Simulation summary

Calculations on a surface P atom (bonded to 3 In, and to Ti of the adsorbate; 0.2 Å below the adsorbate-free surface's top heavy atom) beside the adsorbed product of the step Ti(NMe2)4 → Ti(NMe2)3* + NMe2* on clean InP(110) (surface coverage 0.68 nm⁻²) with r2SCAN+rVV10 (remark: the product may have lower forms) yield a smallest bonded P–In distance of 2.52 Å, a P-In bond length (max) of 2.67 Å and a phosphorus–titanium bond distance to the adsorbate of 2.49 Å.